Calculated properties

We ran PBEsol on Pd₄Sc₃Mg₂ (P3̄m1) and found that its volume is 17.3 Å³ per atom.